Compound; Symmetry; System; Functional; Remark; Result
monoclinic Cd2Hg2ZnSe2S3; Cm, #8; -; Stillinger-Weber (force field); -; bulk modulus 63 GPa
rhombohedral BaBiO3; R-3; (11-20) surface, 9.3 Å film; DFT (r2SCAN); -; surface formation energy 0.63 J/m^2
tetragonal MgHf2Ni9 intermetallic; P4/mmm, #123; W dopant on a Hf site, 1 in 8; DFT (PBEsol); -; ΔE_sub 1.11 eV
kyanite (Al2SiO5); -; Cu dopant on a Si site (site 2 of 2), 1 in 8; hybrid DFT (HSE06); -; ΔE_sub 10.98 eV
monoclinic titanium telluride Ti2Te3; C2/m, #12; (010) slab, 5.6 Å film; DFT (r2SCAN); -; surface formation energy 0.69 J/m^2
Mg2PdSn2 intermetallic; -; (101) thin film, about 9 Å thick (on the ordered crystal's own axes), with In for the outermost Mg; hybrid DFT (HSE06); -; calculated bandgap energy 0.00 eV
rhombohedral lithium magnesium cobalt fluoride Li2MgCoF6; R3, #146; neutral vacant Li site (3-fold site), 40-atom cell; DFT (r2SCAN); -; "net spin magnetic moment per cell 13 μ_B; largest on-site spin moment 2.877 μ_B"
rhombohedral YSiO; R-3m, #166; neutral vacant Si site, 24-atom cell; hybrid DFT (HSE06); -; calculated HOMO-LUMO gap 0.000 eV
orthorhombic FeRu3Zn12 intermetallic; Amm2, #38; -; DFT (r2SCAN); doubtful; energy relative to the composition-weighted average of RuZn3 and FeZn3 in their I4/mmm forms -17.71 meV atom⁻¹
orthorhombic barium gold gallium silicide BaAu2GaSi; Cmme, #67; -; HSE12s; -; N(E) within ~0.4 eV of EF 0.429 states/eV per atom
blue gold (AuIn2); -; Ni dopant on an In site, 1 in 16; SevenNet-0 (machine-learned potential); -; ΔE_sub 1.36 eV
rhombohedral platinum silver fluoride PtAgF6; R-3, #148; neutral vacant Pt site, 32-atom cell, from the pure elements; SCAN+rVV10; doubtful: it includes the strain energy of another functional's geometry; formation energy E_f 6.33 eV
monoclinic cesium potassium gold phosphide Cs3KAu2P2; Pm, #6; neutral Au-on-K antisite defect, 32-atom cell; hybrid DFT (HSE06); -; "calculated maximum gap around the Fermi energy 0.833 eV; calculated HOMO-LUMO gap 0.287 eV"
tetragonal Ti5AlPb2 intermetallic; I4/mcm, #140; -; HISS; -; N(E) within ~0.4 eV of EF 0.647 states/eV per atom
rhombohedral CoPdGe2Si2; R3m, #160; -; MACE-MPA-0 (machine-learned potential); -; "elastic stiffness constant C44 46.86 GPa; ν_VRH 0.382; longitudinal acoustic velocity (polycrystalline average) 5.167 km s⁻¹; shear sound speed (polycrystalline) 2.259 km s⁻¹; θD from the mean sound velocity 303.8 K"
monoclinic Y6Rh5Ga intermetallic; C2/m, #12; neutral interstitial C, 24-atom cell; vdW-DF; -; N(E) within ~0.4 eV of EF 0.524 states/eV per atom